Crystal & System & Theory & Remark & Zero-point energy correction [eV] \\
\hline
gaseous CoCp(CO)(py)⁻ & doublet, anion of: carbonyl(cyclopentadienyl)(pyridine)cobalt & ωB97X-D3(BJ) & - & 4.840 \\
gaseous TaCl4(NiPr2)⁺ & doublet, cation of: tetrachloro(diisopropylamido)tantalum & ωB97X-D3(BJ) & the ion is at best metastable & 5.494 \\
gaseous S(OtBu)2 & name: bis(tert-butoxo)sulfur & ωB97X-D3(BJ) & - & 6.940 \\
gaseous MnCp(CO)2(PH3)⁺ & doublet, cation of: dicarbonyl(cyclopentadienyl)(phosphine)manganese & ωB97X-D3(BJ) & - & 3.579 \\
gaseous Ru(CO)3(NCMe)⁻ & doublet, rearranged, anion of: (acetonitrile)tricarbonylruthenium & ωB97X-D3(BJ) & - & 1.933 \\
gaseous TeMe(OtBu)⁺ & doublet, cation of: (tert-butoxo)(methyl)tellurium & ωB97X-D3(BJ) & - & 4.437 \\
gaseous Hf(NMe2)3(O2CH)⁻ & doublet, anion of: tris(dimethylamido)(formato)hafnium & ωB97X-D3(BJ) & the ion is at best metastable & 7.210 \\
gaseous BMe2(dmae) & name: (2-dimethylaminoethoxy)dimethylborane & ωB97X-D3(BJ) & - & 6.178 \\
gaseous Sc(OAc)3⁺ & doublet, rearranged, cation of: tris(acetato)scandium & ωB97X-D3(BJ) & - & 4.163 \\
gaseous MoCl5(NiPr2)⁺ & doublet, rearranged, cation of: pentachloro(diisopropylamido)molybdenum & ωB97X-D3(BJ) & the ion is at best metastable & 5.626 \\